ordered NbAs0.125P0.875 (Amm2, No. 38), carbon substitutional on phosphorus (site 3 of 5), substituted fraction x = 1/14 by GGA-PBEsol => density of states within about 0.4 eV of the Fermi level 0.351 states/eV per atom
AgSn2InTe4 (P2/m, No. 10) by HSE => density of states within about 0.4 eV of the Fermi level 0.312 states/eV per atom
V3Mo5N8 (P2/m, No. 10), neutral vanadium vacancy (site 1 of 2), 32-atom supercell by r2SCAN+rVV10 => density of states within about 0.4 eV of the Fermi level 0.302 states/eV per atom, net spin moment of the cell 0.086 μB, largest spin moment on one atom 1.343 μB
YU3Bi4 (Pm-3m, No. 221) by DFT-LDA => density of states within about 0.4 eV of the Fermi level 2.869 states/eV per atom, spin polarisation near the Fermi level 83.80 %, shear modulus (Hill average) 29.21 GPa, Young's modulus (Hill average) 77.54 GPa, largest spin moment on one atom 2.285 μB, energy of mixing from UBi and YBi in the Fm-3m structure 5.046 meV/atom